[PET-OMAD-S (machine-learned potential)] monoclinic Mg4SSe2Te (Cm): lowest ω_opt(Γ) (< 0 if imaginary) = 42.29 cm⁻¹